DFT results

According to PBEsol, Ni substituting for Pt in half-Heusler TiPtGe in F-43m (1 in 8) (remark: doubtful: it includes the strain energy of another functional's geometry) has a substitutional energy of 0.68 eV.
According to PBE, an O substitutional on N in tetragonal TaMoN in No. 129 (site fraction 1/8) has a substitutional energy of -0.77 eV.